formula; space group; system; method; result
MgSc2HfN4; P2/m, No. 10; +1% strain applied along the [100] axis; PET-OMAD-S (machine-learned potential); lowest optical phonon at the zone centre (negative if imaginary) 130.7 cm⁻¹
Li2LaGaO4; I-42m, No. 121; -; PBEsol; "lowest optical phonon at the zone centre (negative if imaginary) 161.7 cm⁻¹; mean electronic relative permittivity 4.111; long-wavelength refractive index (mean over directions) 2.027; birefringence (extraordinary less ordinary index) 0.017"
Tl4Bi; P-3m1, No. 164; -; PBEsol; lowest optical phonon at the zone centre (negative if imaginary) 20.35 cm⁻¹
Nb2In; I4/mmm; -; PBEsol; "lowest optical phonon at the zone centre (negative if imaginary) 157.7 cm⁻¹; resistivity from phonons at 300 K (in the basal plane) 25.16 μΩ cm; resistivity from phonons at 300 K (along c) 97.04 μΩ cm; electron-phonon coupling constant λ 0.464; electrons' mean free path at 300 K 3.940 nm"
Li4SrSb2; R-3m, No. 166; shear strain of +1.5% between the [1-100] and [0001] directions; r2SCAN; lowest optical phonon at the zone centre (negative if imaginary) 66.56 cm⁻¹
LaHfNbO6; P-31c; -0.5% biaxial strain in the (0001) plane; r2SCAN+D3(BJ)-ATM; "lowest optical phonon at the zone centre (negative if imaginary) 66.14 cm⁻¹; mean electronic relative permittivity 4.313; long-wavelength refractive index (mean over directions) 2.077; birefringence (extraordinary less ordinary index) -0.172"
cobalt carbodiimide; P63/mmc, No. 194; (0001)-plane biaxial strain: -3%, cell clamped out of plane; HSE06; lowest optical phonon at the zone centre (negative if imaginary) 74.44 cm⁻¹
SnS2; Fd-3m; -1.2% uniaxial strain along [001]; HSE06; lowest optical phonon at the zone centre (negative if imaginary) 63.15 cm⁻¹
TaVWRu; P4mm; -4.5% uniaxial strain along [110], other dimensions held; HSE06; lowest optical phonon at the zone centre (negative if imaginary) 114.1 cm⁻¹
β-V2O5; P21/m; +2.4% uniaxial strain along [100]; HSE06+D3(BJ); lowest optical phonon at the zone centre (negative if imaginary) 89.33 cm⁻¹
phosphorus trichloride; P63, No. 173; at 1.5 GPa; HSE06+D3; lowest optical phonon at the zone centre (negative if imaginary) 52.47 cm⁻¹
Ga4PBi2Sb; R3m, No. 160; -; r2SCAN; lowest optical phonon at the zone centre (negative if imaginary) 29.64 cm⁻¹
GeS2; I-42d; +3% biaxial strain in the (001) plane, other dimensions held; HISS; lowest optical phonon at the zone centre (negative if imaginary) 96.26 cm⁻¹
Ta2Nb3N5; P-6m2, No. 187; -; PET-OMat-S (machine-learned potential); lowest optical phonon at the zone centre (negative if imaginary) 92.76 cm⁻¹
Cs2Ag3H5; C2/m, No. 12; -; r2SCAN; "lowest optical phonon at the zone centre (negative if imaginary) -178.6 cm⁻¹; mean electronic relative permittivity 5.047; long-wavelength refractive index (mean over directions) 2.247"
KCaSb; P4/nmm, No. 129; -; PBEsol; "lowest optical phonon at the zone centre (negative if imaginary) 52.23 cm⁻¹; mean electronic relative permittivity 6.252; onset of strong absorption (10 per μm) 2.002 eV; reflectance at 589 nm 33.13 %; refractive index at 589 nm 3.608; extinction coefficient at 589 nm 0.590"